{"compound": "GaSn2Bi", "space_group": "Fm-3m", "method": "r²SCAN+rVV10", "calculated band-gap energy [eV]": 0.00}
{"compound": "Ba4Nb2O9", "space_group": "P63/m", "method": "HSE", "calculated minimum vertical gap between the valence and conduction bands [eV]": 5.22, "calculated band gap including spin-orbit coupling [eV]": 5.22, "D_calc [g cm⁻³]": 5.52, "decomposition energy ΔEd (compound minus competing phases) [meV atom⁻¹]": -23}
{"compound": "CdIn4P4S", "space_group": "R3m", "system": "temperature: 300, grain: 20, mass of: Cd, mass: 65.4", "method": "Boltzmann equation in PET-MAD, on a structure that the potential relaxed and DFT didn't, with Cd's mass set to 65.4", "relative coherence contribution to the lattice thermal conductivity at 300 K (BTE, machine-learned potential, mass of one element modified) [%]": 0.71, "four-phonon scattering fraction for heat-carrying phonons at 300 K (BTE, MLIP, one element's mass changed) [%]": 26.8, "mean free path above which phonons carry half of the heat at 300 K (Boltzmann transport equation, machine-learned potential, altered mass for one element) [nm]": 360.1, "κL along a at 300 K (MLIP + BTE, one element's mass changed) [W m⁻¹ K⁻¹]": 28.53, "κL along b at 300 K (BTE, MLIP, one element's mass modified) [W m⁻¹ K⁻¹]": 28.53, "c-axis κL at 300 K (MLIP, phonon BTE, one element's mass modified) [W m⁻¹ K⁻¹]": 22.10}
{"compound": "Sc5GeTe4", "space_group": "I4/m", "method": "r²SCAN, intrinsic part, bands filled at 300 K", "r2SCAN spin Hall conductivity with spin polarization parallel to the spin current [ħ/e S/cm]": 28, "r2SCAN SHC [ħ/e S/cm]": -33}
{"compound": "Ba2InTaO6", "space_group": "Fm-3m", "system": "temperature: 300", "method": "HSE", "largest principal value of the lattice thermal conductivity tensor at 300 K (HSE06, phonon BTE) [W m⁻¹ K⁻¹]": 5.59, "orientation-averaged phonon thermal conductivity at 300 K excluding phonon-isotope scattering (BTE with the HSE06 hybrid functional) [W m⁻¹ K⁻¹]": 5.60, "four-phonon scattering fraction for heat-carrying phonons at 300 K (BTE, HSE06) [%]": 19.0, "phonon MFP at 50% of cumulative κL at 300 K from the HSE06 Boltzmann transport equation [nm]": 8.9, "κL along a at 300 K (HSE06, BTE) [W m⁻¹ K⁻¹]": 5.59, "lattice thermal conductivity κb at 300 K from HSE06 BTE calculations [W m⁻¹ K⁻¹]": 5.59}
{"compound": "Sr3FeSi2O8", "space_group": "Pmc21", "method": "HSE06, on the structure from r²SCAN+U", "ε_inf": 2.97}
{"compound": "Ba2NiRuO6", "space_group": "P63/mmc", "method": "Meep, on r²SCAN", "image contrast of the mask's dense lines [%]": 99.8, "two-pitch best-focus delta of the mask [nm]": 10.9}
{"compound": "Pd8Ge2Si", "space_group": "C2/m", "method": "r²SCAN", "D_calc [g cm⁻³]": 10.40, "decomposition energy ΔEd (compound minus competing phases) [meV atom⁻¹]": 27, "E_coh per atom [eV per atom]": 4.61, "density of states at the Fermi energy [per eV per atom]": 0.33}
{"compound": "NbNiSi", "space_group": "Pnma", "system": "(001) facet, spin polarization neglected", "method": "r²SCAN", "γ_surf [J/m2]": 2.88}
{"compound": "Ru3GaGe2", "space_group": "P-3m1", "method": "r²SCAN", "average volume per atom [Å3/atom]": 13.5}
{"compound": "Cu2ZnSiTe4", "space_group": "I-42m", "method": "Boltzmann equation in r²SCAN+rVV10", "Wigner coherence term as a fraction of the total lattice thermal conductivity at 300 K (r2SCAN, Boltzmann transport) [%]": 1.11, "r2SCAN Boltzmann-transport lattice thermal conductivity anisotropy (highest/lowest direction) at 300 K": 1.25, "κ_lat along the lowest-conductivity axis (T = 300 K, BTE, r²SCAN) [W m⁻¹ K⁻¹]": 8.03, "average phonon linewidth-to-frequency ratio at 300 K from the Boltzmann transport equation with r2SCAN [%]": 1.04, "average lattice thermal conductivity at 300 K from the Boltzmann transport equation with r2SCAN [W m⁻¹ K⁻¹]": 9.36}
{"compound": "TiW2Re", "space_group": "F-43m", "method": "r²SCAN", "net magnetic moment μ [μ_B/atom]": 0.00}
{"compound": "Sr3Al3N5", "space_group": "P-1", "method": "r²SCAN", "bulk modulus K [GPa]": 113}
{"compound": "K2MgO2", "space_group": "Ibam", "system": "(010) surface", "method": "r²SCAN", "ionization energy [eV]": 2.93}
{"compound": "Th2Pt3Al5", "space_group": "Cmc21", "method": "r²SCAN with the coupling to phonons", "electronic heat capacity coefficient γel (r2SCAN functional) [mJ/(mol K²)]": 10.41}
{"compound": "triclinic Mn4Al11", "system": "(031) facet", "method": "r²SCAN", "electron work function [eV]": 4.16}